We ran r2SCAN+rVV10 on the potassium copper gallium chloride K2CuGaCl6 (space group Fm-3m) and found that its formation energy is -1.6 eV atom⁻¹.

We ran r2SCAN+U on CdI2-type nickel(IV) oxide and found that its formation energy is -0.7 eV atom⁻¹.